r2SCAN gives thenardite-type cadmium orthosilicate a modulus of elasticity in shear of 45 GPa and a Young modulus of 122 GPa.
r2SCAN predicts that MnPt8Ga7Sn8 (space group F-43m) has a modulus of elasticity in shear of 26 GPa and a Young modulus of 74 GPa.
r2SCAN gives SrMoN2 (space group P63/mmc) a modulus of elasticity in shear of 138 GPa and a Young modulus of 341 GPa.
r²SCAN+rVV10 predicts that La4N3F (space group Cmmm) has a modulus of elasticity in shear of 62 GPa and a Young modulus of 160 GPa.
r²SCAN+D4 gives 1T-titanium ditelluride a modulus of elasticity in shear of 18 GPa and a Young modulus of 45 GPa.
r²SCAN+rVV10 predicts that Pd3Se4 (space group R-3m) has a modulus of elasticity in shear of 26 GPa and a Young modulus of 70 GPa.
r²SCAN+rVV10 predicts that HfMo2O8 (space group P-31c) has a modulus of elasticity in shear of 19 GPa and a Young modulus of 49 GPa.
r2SCAN gives FeCo6Zn3 (space group P21/m) a modulus of elasticity in shear of 84 GPa and a Young modulus of 217 GPa.
r²SCAN+rVV10 gives tin sesquioxide (space group R-3) a modulus of elasticity in shear of 24 GPa and a Young modulus of 59 GPa.
r²SCAN+rVV10 predicts that Cu2PSe3 (space group Pnnm) has a modulus of elasticity in shear of 24 GPa and a Young modulus of 62 GPa.
r²SCAN+rVV10 predicts that BiInSe2 (space group C2/m) has a modulus of elasticity in shear of 12 GPa and a Young modulus of 33 GPa.
r2SCAN predicts that BaAgIn2Sn (space group I4mm) has a modulus of elasticity in shear of 23 GPa and a Young modulus of 60 GPa.